Simulation summary

With HSE06, we obtain for Y$_3$Au$_2$Ga [No. 123] (ε = +1.5% along [100], all other strain components zero) (remark: without LO-TO splitting) a maximum zone-center phonon frequency (no LO-TO splitting) of 169 cm^-1. Calculations on CoNi$_2$Ga [No. 123] (in the unit cell of PtNi$_2$Ga) with MACE-MPA-0 (machine-learned potential) (remark: without LO-TO splitting) yield a maximum zone-center phonon frequency (no LO-TO splitting) of 192 cm^-1.